Ni₂LaP₂ (P4/nmm, tetragonal) was studied in r2SCAN, where its ρ equals 6.86 g/cm³, its formation energy ΔEcp relative to the most competing phases equals 10 meV per atom, its cohesive energy per atom equals 5.06 eV atom⁻¹ and its DOS(EF) equals 0.40 per eV per atom. HfTiN (P3m1) was studied in PBEsol, where its ρ equals 9.70 g/cm³, its formation energy ΔEcp relative to the most competing phases equals 85 meV per atom and its DOS(EF) equals 1.18 per eV per atom. Within rev-vdW-DF2, As₂Te₂Se (R-3m, rhombohedral) is found to have a ρ of 6.03 g/cm³ and a formation energy ΔEcp relative to the most competing phases of -15 meV per atom. Within r2SCAN, In₃MgSc₄ (I4/mmm, tetragonal) (nonmagnetic calculation) is found to have a ρ of 5.09 g/cm³, a cohesive energy per atom of 3.57 eV atom⁻¹ and a DOS(EF) of 1.008 per eV per atom. Within r2SCAN, LiSc3S4 (Cmmm) is found to have a ρ of 3.19 g/cm³, a formation energy ΔEcp relative to the most competing phases of -2 meV per atom, a cohesive energy per atom of 5.28 eV atom⁻¹ and a DOS(EF) of 0.36 per eV per atom. CaLi₂SiO₄ (I-42m, tetragonal) was studied in r2SCAN, where its ρ equals 2.96 g/cm³, its formation energy ΔEcp relative to the most competing phases equals -18 meV per atom and its cohesive energy per atom equals 5.55 eV atom⁻¹. Ga₄GeAs₂Te (I-42m, tetragonal) was studied in r2SCAN+rVV10, where its ρ equals 5.37 g/cm³, its formation energy ΔEcp relative to the most competing phases equals 15 meV per atom and its cohesive energy per atom equals 3.41 eV atom⁻¹. Within rev-vdW-DF2, tetradymite (Bi₂Te₂S) (R-3m, rhombohedral) is found to have a ρ of 7.36 g/cm³ and a formation energy ΔEcp relative to the most competing phases of -14 meV per atom. Experimentally, it has a density of 7550 kg/m³, or 7.55 g/cm³ (tetradymite). GaSr₃N₃ (P6₃/m, hexagonal) was studied in r2SCAN, where its ρ equals 4.64 g/cm³, its formation energy ΔEcp relative to the most competing phases equals -30 meV per atom and its cohesive energy per atom equals 4.03 eV atom⁻¹. Experiment gives it a density of 4.616 g/cm³ (hexagonal, 235 K, X-ray density). Within r2SCAN, V₄La₁₁O₂₆ (P-1, triclinic) is found to have a ρ of 5.43 g/cm³, a formation energy ΔEcp relative to the most competing phases of -6 meV per atom and a cohesive energy per atom of 6.77 eV atom⁻¹. Within r2SCAN, Cu2InBSe4 (I-42m) is found to have a ρ of 5.79 g/cm³, a formation energy ΔEcp relative to the most competing phases of 47 meV per atom and a cohesive energy per atom of 3.66 eV atom⁻¹. Within r2SCAN, ZnMg₅O₆ (C2/m, monoclinic) is found to have a ρ of 4.18 g/cm³, a formation energy ΔEcp relative to the most competing phases of 15 meV per atom and a cohesive energy per atom of 4.99 eV atom⁻¹. Within r2SCAN, SiO₂ (I-42d, tetragonal) is found to have a ρ of 2.23 g/cm³, a formation energy ΔEcp relative to the most competing phases of 6 meV per atom and a cohesive energy per atom of 6.47 eV atom⁻¹. Measurements on SiO2 (phase not stated) find a cohesive energy of 1864.9 kJ/mol (enthalpy of atomisation at 298 K). Measurements on SiO2 (α tridymite, C2/c) find a density of 2270 kg/m³. Zr₂La₂O₅S₂ (I4/mmm, tetragonal) was studied in r2SCAN, where its ρ equals 5.07 g/cm³, its formation energy ΔEcp relative to the most competing phases equals -9 meV per atom and its cohesive energy per atom equals 6.99 eV atom⁻¹. Within r2SCAN, Ag4Hg (I4/m) is found to have a ρ of 11.60 g/cm³, a formation energy ΔEcp relative to the most competing phases of 11 meV per atom and a DOS(EF) of 0.26 per eV per atom. V₂In₂O₇ (C2/m, monoclinic) was studied in r2SCAN, where its ρ equals 5.03 g/cm³, its formation energy ΔEcp relative to the most competing phases equals 17 meV per atom and its cohesive energy per atom equals 5.34 eV atom⁻¹. PbHf₃N (Cmcm, orthorhombic) was studied in r2SCAN, where its ρ equals 13.57 g/cm³, its formation energy ΔEcp relative to the most competing phases equals 11 meV per atom, its cohesive energy per atom equals 6.20 eV atom⁻¹ and its DOS(EF) equals 0.37 per eV per atom. GeSe₂ (P-3m1, trigonal) was studied in r2SCAN+rVV10, where its ρ equals 5.55 g/cm³, its formation energy ΔEcp relative to the most competing phases equals 129 meV per atom, its cohesive energy per atom equals 3.33 eV atom⁻¹ and its DOS(EF) equals 0.07 per eV per atom. As measured, GeSe2 (amorphous) has a density of 4.22 g/cm³. As measured, GeSe2 (phase not stated) has a cohesive energy of 3.14 eV per atom (heats of formation). Sr2CuWO6 (I4/m) was studied in r2SCAN+U, where its ρ equals 6.92 g/cm³ and its formation energy ΔEcp relative to the most competing phases equals 9 meV per atom. rhombohedral NdOF (R-3m, rhombohedral) was studied in rev-vdW-DF2, where its ρ equals 6.63 g/cm³ and its formation energy ΔEcp relative to the most competing phases equals -51 meV per atom. In the lab, NdOF (phase not stated) shows a density of 6.69 g/cm³. Within r2SCAN, V₃Ca₂O₈ (C2/m, monoclinic) is found to have a ρ of 3.85 g/cm³, a formation energy ΔEcp relative to the most competing phases of 31 meV per atom and a cohesive energy per atom of 6.07 eV atom⁻¹. ordered Ga₀.₅Al₀.₅Te (P-6m2, hexagonal) was studied in r2SCAN+rVV10, where its ρ equals 4.74 g/cm³, its formation energy ΔEcp relative to the most competing phases equals 14 meV per atom and its cohesive energy per atom equals 3.37 eV atom⁻¹. KMg5Ga3 (Cmcm) was studied in r2SCAN, where its ρ equals 2.74 g/cm³, its formation energy ΔEcp relative to the most competing phases equals 92 meV per atom, its cohesive energy per atom equals 2.07 eV atom⁻¹ and its DOS(EF) equals 0.50 per eV per atom. Within r2SCAN, CuAl2AsSe2 (I-4m2) is found to have a ρ of 4.40 g/cm³, a formation energy ΔEcp relative to the most competing phases of 13 meV per atom and a cohesive energy per atom of 3.87 eV atom⁻¹.